Calculated properties

zinc blende GaN co-doped with 16.7% Ca and 8.33% Nb on the cation sites, relaxed lattice parameters and positions (zero stress), one Ga₃₆Ca₈Nb₄N₄₈ SQS, no configurational averaging by r2SCAN+rVV10 => effective CN of N 3.6, mean bond length around N 1.971 angstrom